First-principles data

Compound; Symmetry; System; Theory; Result
osbornite (TiN); -; substitutional Nb on the Ti site, 1 in 16; DFT (PBE); "lattice constant a 4.261 Å; mean distance from the doped site to its 6 nearest neighbours 2.171 Å; change in volume per atom 0.872 %"
rhombohedral ordered Mg0.75Zn0.25O; R-3m; substitutional N on the O site (next to 6 Mg), 1 in 36; r2SCAN meta-GGA; "net spin moment of the cell 1 μB; largest spin moment on one atom 0.626 μB"
orthorhombic Al1 Hf1 Zr1; Ima2; neutral vacancy on the Zr sublattice, 24-atom cell; DFT-LDA; density of states within about 0.4 eV of the Fermi level 0.949 states/eV per atom
Cd2ZnSTe2; P3m1; -; DFT (PBEsol); "lattice constant a 4.321 Å; lattice constant c 10.62 Å; density 5.586 g/cm³; mean distance to the nearest neighbour 2.579 Å; shortest distance between two atoms 2.509 Å"